crystal  symmetry  system  functional  remark  result
BiSbTe3  P21/m, monoclinic  freestanding sheet, 2-layer  DFT-r2SCAN  -  ionization potential 4.91 eV
CaMgS2  R-3m  -  DFT (LDA)  -  calculated direct band gap 3.586 eV
copper monoxide (CuO)  P42/mmc, tetragonal  (101) face, thickness t = 10.3 Å  MACE-MPA-0 (machine-learned potential)  -  surface energy σ 0.54 J/m^2
Ga2NP  P3m1, trigonal  neutral N monovacancy (VN) (site 1 of 3), 36-atom simulation cell  DFT-PBEsol  doubtful  total spin magnetic moment of the cell 0.165 μB; largest on-site spin moment 0.015 μB
AgSrAs  P63/mmc, hexagonal  neutral As antisite on the Ag site (AsAg), 24-atom simulation cell  DFT-r2SCAN  -  average outward breathing displacement of the defect's nearest neighbours 0.115 Å; max. displacement of host atoms 0.115 Å
rock-salt magnesium selenide(110) slab  -  thickness t = 5.8 Å  LAK  doubtful: it includes the strain energy of another functional's geometry  surface energy σ 0.89 J/m^2
CuBa(10-10) slab  P63/mmc, hexagonal  thickness t = 7.8 Å  DFT (LDA)  doubtful: it includes the strain energy of another functional's geometry  surface energy σ 0.91 J/m^2
arsenopyrite iron arsenide sulfide  -  neutral Fe antisite on the S site (FeS), 36-atom simulation cell  DFT-PBEsol  -  largest on-site spin moment 1.965 μB
MoCrN2  P63/mmc, hexagonal  -  DFT-PBE  doubtful  a-axis length 2.769 Å; lattice constant c 10.96 Å; D_calc 8.029 g/cm3; nearest-neighbor distance averaged over all atoms 2.071 Å; shortest interatomic distance 2.035 Å
Cr3Te4  C2/m  -  SevenNet-0 (machine-learned potential)  -  volume 24.7 Å³/atom
columbium (Nb)  I4/mmm, tetragonal  neutral vacancy (VNb), biaxial ε_∥ = +1.5% on (001), 32 atoms/cell  DFT-PBEsol  -  average outward breathing displacement of the defect's nearest neighbours -0.037 Å; max. displacement of host atoms 0.133 Å
ordered Hf0.5Zr0.25Ti0.25O2  P-42m, tetragonal  -  WC  -  volume 10.7 Å³/atom
ordered Ge1.5Si1.5N4  P-6, hexagonal  O on the N site (ON) (next to 3 Ge), 1/16 substitution  vdW-DF-cx  doubtful: it includes the strain energy of another functional's geometry  substitution energy E_sub -0.05 eV
ordered SnSe0.875S0.125  Cm, monoclinic  -  rev-vdW-DF2  -  volume 27.0 Å³/atom
SnSi5C4Ge2  R3  As substituting for Ge (next to 3 Si and 1 Sn), 1 in 4  DFT-PBEsol  -  substitution energy E_sub -0.29 eV
Mo2W5Ta  Pm, monoclinic  -  r2SCAN+D3(BJ)-ATM  -  near-Fermi-level density of states (DOS, window half-width ≈ 0.4 eV) 0.417 states/eV per atom